harmonic transition-state theory on rev-vdW-DF2 run on splitting of surface-bound N2H4 into 2 surface-bound NH2 fragments on molybdenum(110) with a pre-existing bromine coverage of 3.6 atoms per nm², slab area 1.12 × 10⁻¹⁴ cm² per cell (remark: this method missed its lab check on clean surfaces' barriers; any barrier to entering the layer is left out) finished: log10(sr) at 300 °C, with sr the reactive sticking coefficient without blocking by the layer = 0.0
harmonic transition-state theory on r2SCAN+rVV10//rev-vdW-DF2 run on reaction Ru(cymene)(tmm)* → Ru(CH2C(CH)CH2)(cymene)* + H* on Ru(0001) precovered with 10.1 H per nm², 1.59 nm² cell, cymene: p-cymene, tmm: trimethylenemethane (remark: the same calculation in rev-vdW-DF2 missed its lab check on clean surfaces' barriers; the search may have missed a lower arrangement of the layer; any barrier to entering the layer is left out; may be too fast, as any rise to the separated fragments isn't counted) finished: log10(sr) at 300 °C, with sr the reactive sticking coefficient without blocking by the layer = 0.0